optB88-vdW//r2SCAN+rVV10 gives the reaction O-H* + MoO2Br2 → O-MoO2Br* + HBr on (0001) surface of β-Si3N4 with 6.0 OH and 6.0 NH groups per square nanometre (1.50 nm² cell) (remark: not checked against measurements; the slab has a lower form) a reaction energy before product desorption, relative to the separated reactants of -0.20 eV, an overall reaction energy, separated reactants to separated products of 0.04 eV and a gaseous product desorption energy of 0.24 eV.
HSE06 ΔSCF on r2SCAN geometries gives an O atom (of a hydroxyl; neighbours Zn at 1.87 Å (which has 4 O), Zn at 1.93 Å (4 O); H at 0.989 Å; 0.99 Å from the defect) at interstitial H (charge +1; as a hydroxyl; nearest metals Zn at 2.4 Å, Zn at 2.5 Å, Zn at 2.7 Å, In at 3.1 Å and Ga at 3.4 Å) in amorphous InGaZnO4 of low density (5.53 g/cm³) (remark: a learned potential made the glass; includes a lasting rearrangement of the glass; without the cell's charged background, about 0.2 eV higher per unit of positive charge) an O 1s BE shift vs. mean O BE of the defect-free film of 0.58 eV.
transition-state theory on r2SCAN+rVV10 predicts that the reaction C5H13O2Si* + H2 → C5H14O2Si + H* at a full inhibitor layer of trimethoxy(propyl)silane (bound by Si(nPr)(OMe)3 + H* → SiC5H13O2* + CH4O; 2.0 per nm²) on amorphous TiO2 surface with an OH density of 4.1 nm⁻² (1.46 nm² cell, gas at 10 Pa) (remark: this method missed its lab check on layers' densities and losses; one patch of a glass that a learned potential made) has a log₁₀ of the Arrhenius prefactor for the surface reaction starting from the adsorbed state, in s⁻¹, at 250 °C of 11.8 and a log10 k_fwd (k_fwd in s⁻¹, adsorbed reactant) at 250 °C of -9.8.
r2SCAN+rVV10//rev-vdW-DF2 gives the reaction Ru(dmbd)(CO)3(g) → Ru(s) + dmbd(g) + 3 CO(g) (dmbd: 2,3-dimethylbutadiene) (remark: this method missed its lab check, putting depositions too far uphill) a reaction energy from total electronic energies of 3.08 eV, a free energy change of the reaction at 200 °C, 1 bar of each gas of 0.77 eV, a free energy change of the reaction at 300 °C, 1 bar of each gas of 0.33 eV and a free energy change of the reaction at 400 °C, 1 bar of each gas of -0.11 eV.
harmonic transition-state theory on r2SCAN+rVV10//rev-vdW-DF2 gives the surface reaction Nb(CH3O)5* + H* → Nb(CH3O)4* + CH3OH* on the Si-terminated NbSi2(10-12) surface (remark: the same calculation in rev-vdW-DF2 missed its lab check on barriers; the barrier may be far too high, as the path may not begin at the reactant's lowest pose) a 200 °C forward rate constant per site at unit coverages, log10(k/s⁻¹) of -2.1, a 300 °C forward rate constant per site at unit coverages, log10(k/s⁻¹) of 0.7, a 400 °C forward rate constant per site at unit coverages, log10(k/s⁻¹) of 2.7 and a log10 of the reverse rate coefficient in s⁻¹ per surface site at 300 °C, for unit coverages of the reacting species of 8.3.
LAK on r2SCAN geometries gives an O atom (bonded to 1 In and 2 Ga at 1.89 to 2.11 Å) in amorphous ternary oxide containing indium and gallium in a mole ratio of 1 to 2 (defect-free, quenched sample 1) (remark: such values missed their lab check; a learned potential made the glass) a nuclear quadrupole coupling constant C_Q of ¹⁷O of 4.36 MHz.
RPBE//r2SCAN+rVV10 gives the reaction SiMe2(NMe2)2 → SiMe2(NMe2)* + NMe2* (SiMe2(NMe2)2 = bis(dimethylamino)dimethylsilane) on clean Mo(110) surface (1.12 nm² cell) (remark: r2SCAN+rVV10 missed its lab check on barriers; crowded by its periodic images) an ETS − EIS, with the adsorbed state as initial state (IS) of 0.09 eV and an apparent barrier (transition state vs. separated reactants) of 0.93 eV.
ωB97M-V//PBE0-D3(BJ) predicts that the gas-phase reaction SiEt(NMe2)3 → Si(NMe2)3 + Et has a BDE at 298 K of 378.3 kJ/mol, a Gibbs energy change on reaction at 298 K and 1 bar of 315 kJ/mol, a Gibbs energy change on reaction at 500 K and 1 bar of 273 kJ/mol and a Gibbs energy change on reaction at 700 K and 1 bar of 231 kJ/mol.